First-principles data

With r2SCAN, we obtain for rhombohedral Ca₆Mg₂₁Si₂ (R3m, #160) an incompressibility of 36 GPa. With r2SCAN, we obtain for Hf2ZrNbWC5 (R3m) a computed energy band gap of 0.00 eV. With r2SCAN, we obtain for rhombohedral Na₂NiAl₁₀O₁₇ (R3m, #160) a magnetic moment of 0.00 μB/atom. Calculations on hexagonal GaHf₂GeTe₂ (P6₃/mmc, #194) with r2SCAN+rVV10 yield a formation enthalpy of -0.64 eV/atom.